DFT results

Calculations on an O vacancy in amorphous In-Ga-Zn oxide (In:Ga:Zn = 2:1:2) (161-atom sample no. 5) with HISS + transition-state theory with r2SCAN prefactors (remark: a learned potential made the glass; not checked against measurements; corrected for the glass's own relaxation) yield a lg(D / cm² s⁻¹) at 100 °C for q = +2 of -24.1, a lg(D / cm² s⁻¹) at 200 °C for q = +2 of -19.4, a lg(D / cm² s⁻¹) at 300 °C for q = +2 of -16.2 and a lg(D / cm² s⁻¹) at 400 °C for q = +2 of -14.0.
With HISS + transition-state theory with r2SCAN prefactors, we obtain for interstitial H in amorphous Ga-Zn oxide (Ga:Zn = 2:1) (168-atom sample no. 4) (remark: a learned potential made the glass; the activation energy is too high, to judge by measurements) a trap-limited defect diffusivity at 100 °C as log10(D in cm²/s), EF at the CBM, trapping in charge state -1 of -22.9, a trap-limited defect diffusivity at 200 °C as log10(D in cm²/s), EF at the CBM, trapping in charge state -1 of -18.2, a trap-limited defect diffusivity at 300 °C as log10(D in cm²/s), EF at the CBM, trapping in charge state -1 of -15.1 and a trap-limited defect diffusivity at 400 °C as log10(D in cm²/s), EF at the CBM, trapping in charge state -1 of -12.9.
With HSE06 + transition-state theory with r2SCAN prefactors, we obtain for V_O in a-In-Ga-Zn-O (In:Ga:Zn = 1:1:2) (162-atom sample no. 8) (remark: a learned potential made the glass; not checked against measurements; corrected for the glass's own relaxation) a trap-limited defect diffusivity at 100 °C as log10(D in cm²/s), EF at the CBM, trapping in charge state 0 of -15.8, a trap-limited defect diffusivity at 200 °C as log10(D in cm²/s), EF at the CBM, trapping in charge state 0 of -12.9, a trap-limited defect diffusivity at 300 °C as log10(D in cm²/s), EF at the CBM, trapping in charge state 0 of -11.1 and a trap-limited defect diffusivity at 400 °C as log10(D in cm²/s), EF at the CBM, trapping in charge state 0 of -9.8.
Calculations on missing oxygen atom in amorphous In-Zn oxide with an In-to-Zn atomic ratio of 5:1 (174-atom sample no. 3) with HSE06 (relaxed in HSE06) + transition-state theory with r2SCAN prefactors (remark: a learned potential made the glass; not checked against measurements; corrected for the glass's own relaxation) yield a lg(D / cm² s⁻¹) at 100 °C for q = +2 of -19.1, a lg(D / cm² s⁻¹) at 200 °C for q = +2 of -15.2, a lg(D / cm² s⁻¹) at 300 °C for q = +2 of -12.6 and a lg(D / cm² s⁻¹) at 400 °C for q = +2 of -10.8.
With HSE06 (relaxed in HSE06) + transition-state theory with r2SCAN prefactors, we obtain for H_i defect in amorphous In-Ga oxide, cation ratio In:Ga = 1:5 (180-atom sample no. 6) (remark: a learned potential made the glass; the activation energy is too high, to judge by measurements) a lg(D / cm² s⁻¹) at 100 °C for q = +1 of -22.0, a lg(D / cm² s⁻¹) at 200 °C for q = +1 of -17.6, a lg(D / cm² s⁻¹) at 300 °C for q = +1 of -14.8 and a lg(D / cm² s⁻¹) at 400 °C for q = +1 of -12.7.
Calculations on H interstitial in amorphous In-Ga-Zn-O (In:Ga:Zn = 2:3:1) (174-atom sample no. 6) with HSE06 (relaxed in HSE06) + transition-state theory with r2SCAN prefactors (remark: a learned potential made the glass; the activation energy is too high, to judge by measurements) yield a trap-limited defect diffusivity at 100 °C as log10(D in cm²/s), EF at the CBM, trapping in charge state -1 of -21.2, a trap-limited defect diffusivity at 200 °C as log10(D in cm²/s), EF at the CBM, trapping in charge state -1 of -17.3, a trap-limited defect diffusivity at 300 °C as log10(D in cm²/s), EF at the CBM, trapping in charge state -1 of -14.6 and a trap-limited defect diffusivity at 400 °C as log10(D in cm²/s), EF at the CBM, trapping in charge state -1 of -12.8.
With DD-PBE0 + transition-state theory with r2SCAN prefactors, we obtain for an O vacancy in amorphous In-Zn oxide (In:Zn = 1:2) (156-atom sample no. 6) (remark: a learned potential made the glass; not checked against measurements; the highest saddle's energy is only estimated) a trap-limited defect diffusivity at 400 °C as log10(D in cm²/s), EF at the CBM, trapping in charge state 0 of -10.2.
Calculations on O-site vacancy in a low-density amorphous InGaZnO4 model (5.53 g/cm³) (168-atom sample no. 7) with HSE06 (relaxed in HSE06) + transition-state theory with r2SCAN prefactors (remark: a learned potential made the glass; not checked against measurements) yield a trap-limited defect diffusivity at 100 °C as log10(D in cm²/s), EF at the CBM, trapping in charge state 0 of -24.2, a trap-limited defect diffusivity at 200 °C as log10(D in cm²/s), EF at the CBM, trapping in charge state 0 of -19.2, a trap-limited defect diffusivity at 300 °C as log10(D in cm²/s), EF at the CBM, trapping in charge state 0 of -15.9 and a trap-limited defect diffusivity at 400 °C as log10(D in cm²/s), EF at the CBM, trapping in charge state 0 of -13.7.